Calculated properties

Calculations on aluminum arsenite [R-3] with r²SCAN+rVV10 yield a F_vib including zero-point energy at 50 K of 81 meV per atom, a F_vib including zero-point energy at 100 K of 80 meV per atom, a F_vib including zero-point energy at 200 K of 75 meV per atom, a F_vib including zero-point energy at 298 K of 63 meV per atom, a F_vib including zero-point energy at 600 K of -6 meV per atom and a F_vib including zero-point energy at 1000 K of -151 meV per atom. Calculations on Hf2Ag3F14 [P-1] with DFT-r2SCAN yield a F_vib including zero-point energy at 50 K of 46 meV per atom, a F_vib including zero-point energy at 100 K of 42 meV per atom, a F_vib including zero-point energy at 200 K of 26 meV per atom, a F_vib including zero-point energy at 298 K of 1 meV per atom, a F_vib including zero-point energy at 600 K of -116 meV per atom and a F_vib including zero-point energy at 1000 K of -329 meV per atom. Calculations on Hf3Sc5N8 [R-3m] with DFT-r2SCAN yield a F_vib including zero-point energy at 50 K of 68 meV per atom, a F_vib including zero-point energy at 100 K of 67 meV per atom, a F_vib including zero-point energy at 200 K of 60 meV per atom, a F_vib including zero-point energy at 298 K of 46 meV per atom, a F_vib including zero-point energy at 600 K of -32 meV per atom and a F_vib including zero-point energy at 1000 K of -192 meV per atom. With DFT-r2SCAN, we obtain for manganese [I-43m] a F_vib including zero-point energy at 50 K of 32 meV per atom, a F_vib including zero-point energy at 100 K of 29 meV per atom, a F_vib including zero-point energy at 200 K of 12 meV per atom, a F_vib including zero-point energy at 298 K of -17 meV per atom, a F_vib including zero-point energy at 600 K of -145 meV per atom and a F_vib including zero-point energy at 1000 K of -376 meV per atom. With DFT-r2SCAN, we obtain for Ag3NSeO3 [R3c] a F_vib including zero-point energy at 50 K of 53 meV per atom, a F_vib including zero-point energy at 100 K of 48 meV per atom, a F_vib including zero-point energy at 200 K of 28 meV per atom, a F_vib including zero-point energy at 298 K of 0.0 meV per atom, a F_vib including zero-point energy at 600 K of -124 meV per atom and a F_vib including zero-point energy at 1000 K of -345 meV per atom. With DFT-r2SCAN, we obtain for NaO2 [Pnnm] a F_vib including zero-point energy at 50 K of 55 meV per atom, a F_vib including zero-point energy at 100 K of 52 meV per atom, a F_vib including zero-point energy at 200 K of 38 meV per atom, a F_vib including zero-point energy at 298 K of 13 meV per atom, a F_vib including zero-point energy at 600 K of -100 meV per atom and a F_vib including zero-point energy at 1000 K of -305 meV per atom. Calculations on cesium tetrathiotungstate [Pnma] with r²SCAN+rVV10 yield a F_vib including zero-point energy at 50 K of 30 meV per atom, a F_vib including zero-point energy at 100 K of 22 meV per atom, a F_vib including zero-point energy at 200 K of -5 meV per atom, a F_vib including zero-point energy at 298 K of -42 meV per atom, a F_vib including zero-point energy at 600 K of -199 meV per atom and a F_vib including zero-point energy at 1000 K of -466 meV per atom. Calculations on Mg3ZnO4 [P4/mmm] with DFT-r2SCAN yield a F_vib including zero-point energy at 50 K of 68 meV per atom, a F_vib including zero-point energy at 100 K of 68 meV per atom, a F_vib including zero-point energy at 200 K of 62 meV per atom, a F_vib including zero-point energy at 298 K of 49 meV per atom, a F_vib including zero-point energy at 600 K of -26 meV per atom and a F_vib including zero-point energy at 1000 K of -181 meV per atom.